[r2SCAN with HSE06 band edges] LaTaO4 (Cmc21), W on Ta's site (remark: further charges may be stable; The perfect crystal gains by a distortion that a defect or a carrier set off in another calculation, so it is probably unstable at 0 K, and these numbers are for the undistorted form): zero-phonon transition energy for hole capture by the q = 0 defect = 3.94 eV, structural relaxation energy after a defect of charge 0 captures a hole = 0.94 eV, avg. phonon energy (h⁺ capture at q = 0) = 84 meV, lower limit on the Huang–Rhys factor for hole capture by a center of charge 0 = 11.1, classical hole capture barrier from the configuration coordinate diagram (initial charge 0) = 2.41 eV, emission peak energy for radiative hole capture in charge state 0 = 3.00 eV
[r2SCAN+U] Sr2FeAuO6 (C2/m): principal EFG component Vzz at the Au site = -1.21 ×10²¹ V/m², EFG asymmetry parameter η at the Au site = 0.51, absolute value of the nuclear quadrupole coupling constant of gold = 16.0 MHz, Au NQR frequency ν_NQR (highest line) = 8.35 MHz
[r2SCAN with HSE06 band edges] ordered ZnSe0.5S0.5 (P3m1), Gd-on-Zn substitution, lattice site 1a (0 0 0), growth environment most favourable for its incorporation: defect formation energy of the +1 charge state for EF at the valence band edge = -0.44 eV, defect formation energy of the 0 charge state for EF at the valence band edge = 2.18 eV
[r2SCAN+rVV10] Cs2AuNbS4 (Fddd), Mössbauer hyperfine parameters of 197Au: Au quadrupole splitting = -1.51 mm/s, principal EFG component Vzz at the Au site = -14.2 ×10²¹ V/m², EFG asymmetry parameter η at the Au site = 0.17
[r2SCAN meta-GGA] Ti2Mn2Ir2ZnAl (P-4m2), Mössbauer hyperfine parameters of 193Ir: Ir quadrupole splitting = -0.47 mm/s, principal EFG component Vzz at the Ir site = -2.95 ×10²¹ V/m², EFG asymmetry parameter η at the Ir site = 0.38
[r2SCAN+rVV10 with HSE06 band edges] CuZn(110) on AlPO4(10−12) (berlinite structure): electron injection barrier = 3.24 eV
[r2SCAN with HSE06 band edges] BaAlNbO5 (C2/c), La-on-Ba substitution, at the defect's most favorable μ limit (remark: further charges may be stable): defect formation energy E^f for a mid-gap Fermi level = -1.53 eV
[HSE06 + spin-orbit coupling] CuAlTe2 (Pm): intrinsic S at T = 900 K (DOS scattering model) = -3 μV K⁻¹
[r2SCAN with HSE06 band edges] MgBeSe2 (I-42d), Mn-on-Mg substitution, at the defect's most favorable μ limit: defect formation energy of the +2 charge state for EF at the valence band edge = 0.30 eV, defect formation energy of the +1 charge state for EF at the valence band edge = -0.28 eV, defect formation energy of the 0 charge state for EF at the valence band edge = 0.01 eV
[r2SCAN+rVV10] RbCoIrCl6 (C2), Mössbauer hyperfine parameters of 193Ir: Ir quadrupole splitting = 0.32 mm/s, principal EFG component Vzz at the Ir site = 2.09 ×10²¹ V/m², EFG asymmetry parameter η at the Ir site = 0.14
[r2SCAN + spin-orbit coupling] AgHgSbSe2 (P21/m) (remark: The undoped crystal's own electrons and holes change the coefficient by 10 μV/K or more up to 10¹⁸ per cm³ at 300 K, up to 10¹⁹ at 600 K and up to 10²⁰ at 900 K, and the second set's often at heavier doping and lower temperature too. Those values, of which some even have their sign reversed, hang on the gap, and on giving electrons and holes the same relaxation time. r2SCAN usually makes a gap too narrow. HSE06 gives these bands a gap of 0.33 eV): 600 K undoped thermopower along the axis of third-highest σ = 120 μV K⁻¹, 900 K undoped thermopower along the axis of third-highest σ = 93 μV K⁻¹
[r2SCAN + spin-orbit coupling] MnAl (P4/nmm): MAE/V = 0.11 MJ/m³, magnetocrystalline anisotropy energy = 0.020 meV per magnetic atom; vs expt.: MnAl (L1_0): magnetic anisotropy constant 1.7 MJ/m³ (298 K, uniaxial constant Ku)